K$_2$ZrTaN$_6$ [P4/mmm], ordered, space group P4/mmm, 67% unlike pairs by HSEsol => density of states within about 0.4 eV of the Fermi level 0.813 states/eV per atom
HfTi2Zn2Al2 [C2/m], +2.25% biaxial strain in the (001) plane, other dimensions held by WC => density of states within about 0.4 eV of the Fermi level 0.787 states/eV per atom
TiRhCoGe [R3m], +0.8% (0001) biaxial strain by DFT-PBEsol => lattice constant a 4.241 Å, lattice constant c 10.20 Å, density 8.856 g/cm³, mean distance to the nearest neighbour 2.536 Å, shortest distance from Co to its first shell of neighbours 2.517 Å, longest distance from Co to its first shell of neighbours 2.602 Å
ordered Sn$_{0.5}$Ge$_{0.5}$S [P4/mmm] by SevenNet-l3i5 (machine-learned potential) => volume 22.7 Å³ per atom
Mn$_2$FePtNi$_8$ [Cm], +0.8% (100) biaxial strain by HISS => net magnetic moment 1.44 μB per atom
1T-SnSe$_2$ [P-3m1] by DFT (LDA) (remark: doubtful: it includes the strain energy of another functional's geometry) => energy relative to the P21/c structure -119.5 meV/atom
ordered Hf$_{0.2}$Ti$_{0.8}$N [I4/mmm] by DFT-r2SCAN => formation energy -1.92 eV per atom
CaScAl$_6$ [P4/mmm], +3% (001) biaxial strain by DFT-r2SCAN => lattice constant a 4.309 Å, lattice constant c 8.244 Å, density 2.679 g/cm³, mean distance to the nearest neighbour 2.957 Å, shortest distance from Sc to its first shell of neighbours 2.931 Å, longest distance from Sc to its first shell of neighbours 3.047 Å